CaPt7Si2Sr2 in R-3m | r²SCAN | average QTAIM atomic volume of Sr: 17.5 Å3 | average QTAIM atomic volume of Ca: 13.1 Å3 | average QTAIM atomic volume of Pt: 22.7 Å3 | average QTAIM atomic volume of Si: 8.7 Å3
Sn2GeS4 in P21/m | r2SCAN+rVV10 | average QTAIM atomic volume of Sn: 24.5 Å3 | average QTAIM atomic volume of Ge: 12.0 Å3 | average QTAIM atomic volume of S: 27.8 Å3
La8Mg2Al in C2/m | r²SCAN | average QTAIM atomic volume of La: 33.7 Å3 | average QTAIM atomic volume of Mg: 30.1 Å3 | average QTAIM atomic volume of Al: 40.0 Å3
MgAl2Si2 in P-3m1 | r²SCAN | average QTAIM atomic volume of Mg: 6.7 Å3 | average QTAIM atomic volume of Al: 7.8 Å3 | average QTAIM atomic volume of Si: 36.5 Å3
C4H4AgF4N2NbO in Cmce | r2SCAN+rVV10 | average QTAIM atomic volume of Ag: 19.9 Å3 | average QTAIM atomic volume of Nb: 8.8 Å3 | average QTAIM atomic volume of C: 10.6 Å3 | average QTAIM atomic volume of O: 14.8 Å3 | average QTAIM atomic volume of N: 14.1 Å3 | average QTAIM atomic volume of H: 5.3 Å3
CsNiVBr6 in C2 | r2SCAN+U+rVV10 | average QTAIM atomic volume of Cs: 39.3 Å3 | average QTAIM atomic volume of Ni: 11.1 Å3 | average QTAIM atomic volume of V: 10.3 Å3 | average QTAIM atomic volume of Br: 35.5 Å3
C7Nb10 in C2/m | r²SCAN | average QTAIM atomic volume of Nb: 14.0 Å3 | average QTAIM atomic volume of C: 11.6 Å3
Ca2Pd4ScSn3 in P-4m2 | r²SCAN | average QTAIM atomic volume of Ca: 15.2 Å3 | average QTAIM atomic volume of Sc: 12.7 Å3 | average QTAIM atomic volume of Pd: 25.8 Å3 | average QTAIM atomic volume of Sn: 25.3 Å3
Ra3S8V2 in R-3m | r2SCAN+rVV10 | average QTAIM atomic volume of Ra: 30.2 Å3 | average QTAIM atomic volume of V: 9.5 Å3 | average QTAIM atomic volume of S: 30.3 Å3
Co5Si in C2/m | r²SCAN | average QTAIM atomic volume of Co: 10.8 Å3 | average QTAIM atomic volume of Si: 10.8 Å3
LaAu9Sn2 in R-3m | r²SCAN | average QTAIM atomic volume of La: 22.2 Å3 | average QTAIM atomic volume of Au: 20.2 Å3 | average QTAIM atomic volume of Sn: 23.1 Å3
VCr5Rh6 in Immm | r²SCAN | average QTAIM atomic volume of V: 9.2 Å3 | average QTAIM atomic volume of Cr: 10.5 Å3 | average QTAIM atomic volume of Rh: 16.9 Å3
NaPb2NpBr8 in P2/m | r2SCAN+U | average QTAIM atomic volume of Na: 10.2 Å3 | average QTAIM atomic volume of Pb: 25.8 Å3 | average QTAIM atomic volume of Np: 22.4 Å3 | average QTAIM atomic volume of Br: 42.4 Å3
CoFe2NiO12Sr4 in Cm | r2SCAN+U | average QTAIM atomic volume of Sr: 14.9 Å3 | average QTAIM atomic volume of Ni: 7.2 Å3 | average QTAIM atomic volume of Co: 6.8 Å3 | average QTAIM atomic volume of Fe: 6.5 Å3 | average QTAIM atomic volume of O: 11.6 Å3
rock-salt SnS in Fm-3m | r²SCAN | average QTAIM atomic volume of Sn: 22.3 Å3 | average QTAIM atomic volume of S: 26.7 Å3
tulameenite (CuFePt2) | r²SCAN | average QTAIM atomic volume of Fe: 9.7 Å3 | average QTAIM atomic volume of Pt: 17.4 Å3 | average QTAIM atomic volume of Cu: 10.3 Å3
L12 Pd3V | r²SCAN | average QTAIM atomic volume of V: 10.2 Å3 | average QTAIM atomic volume of Pd: 16.1 Å3
Sc3NiRh2Sn3 in P-62m | r²SCAN | average QTAIM atomic volume of Sc: 11.0 Å3 | average QTAIM atomic volume of Ni: 15.6 Å3 | average QTAIM atomic volume of Rh: 23.7 Å3 | average QTAIM atomic volume of Sn: 22.4 Å3
AgBa6PtRh2 in R3 | r²SCAN | average QTAIM atomic volume of Ba: 35.3 Å3 | average QTAIM atomic volume of Rh: 43.5 Å3 | average QTAIM atomic volume of Pt: 44.3 Å3 | average QTAIM atomic volume of Ag: 49.0 Å3
Ni2SiZn in Fm-3m | r²SCAN | average QTAIM atomic volume of Ni: 11.2 Å3 | average QTAIM atomic volume of Zn: 9.9 Å3 | average QTAIM atomic volume of Si: 12.1 Å3
Ag2AlSe4Zn in I-4 | r2SCAN+rVV10 | average QTAIM atomic volume of Ag: 22.5 Å3 | average QTAIM atomic volume of Zn: 14.5 Å3 | average QTAIM atomic volume of Al: 6.3 Å3 | average QTAIM atomic volume of Se: 31.7 Å3
La4N3O in Cmmm | r²SCAN | average QTAIM atomic volume of La: 20.2 Å3 | average QTAIM atomic volume of O: 14.7 Å3 | average QTAIM atomic volume of N: 16.7 Å3
Sc3Zn3Al in Imm2 | r²SCAN | average QTAIM atomic volume of Sc: 13.1 Å3 | average QTAIM atomic volume of Zn: 24.2 Å3 | average QTAIM atomic volume of Al: 18.0 Å3
BrCl2Rh in C2/m | r2SCAN+rVV10 | average QTAIM atomic volume of Rh: 13.5 Å3 | average QTAIM atomic volume of Br: 29.2 Å3 | average QTAIM atomic volume of Cl: 24.9 Å3